First-principles data

When GaP:Zn (F-43m, N_Zn = 7.7×10²⁰ cm⁻³, 3.12% of Ga sites) (periodic neutral impurities, r2SCAN lattice of the undoped host, spin-orbit coupling neglected) is calculated with HSE06 on r2SCAN geometries (remark: not checked against measurements), the Fermi level below the valence band edge (undoped host with as many holes in rigid bands) is 0.219 eV and the density of states at the Fermi level (undoped host with as many holes in rigid bands) is 5.4e+21 per eV per cm³.

When HF* → F* + H* on the Si-terminated ZrSi2(021) surface (c < a < b setting) is calculated with r2SCAN+rVV10//rev-vdW-DF2 (remark: not checked against measurements), the reaction energy (each species adsorbed separately) is -1.78 eV.